Simulation summary

We ran HSE06 on TiMnSe₄ [P2/m, No. 10] and found that its calculated energy band gap is 0.0 eV.

We ran HSE06 on BiAuK₂ [Cmcm, No. 63] and found that its calculated energy band gap is 1.4 eV.

We ran HSE06 on As (arsenic) [P-3m1, No. 164] and found that its calculated energy band gap is 0.0 eV. Measurements on As (grey amorphous) find a band gap of 1.2 eV (300 K).

We ran r2SCAN+U on MgFe₂P₂O₈ [C2/c, No. 15] and found that its calculated energy band gap is 2.8 eV.

We ran HSE06 on C₁₆H₁₆ClN₃O₄ [P-1, No. 2] and found that its calculated energy band gap is 4.3 eV.

When Cu2Mg(PO4)2 [P1] is calculated with r2SCAN+U, the calculated energy band gap is 2.1 eV.

We ran HSE06 on Th(TeO3)2 [P21/c] and found that its calculated energy band gap is 5.0 eV.

We ran HSE06 on NpK₄O₅ [P-1, No. 2] and found that its calculated energy band gap is 4.0 eV.

We ran HSE06 on Rb2MnV2O7 [P42/mnm] and found that its calculated energy band gap is 3.8 eV.

When Na2MgCrF7 [Imma] is calculated with HSE06, the calculated energy band gap is 5.9 eV.

We ran r²SCAN on UMn₃Na₄Se₈ [R-3m, No. 166] and found that its calculated energy band gap is 0.0 eV.

We ran HSE06 on PuO2(NO3) [Imm2] and found that its calculated energy band gap is 3.4 eV.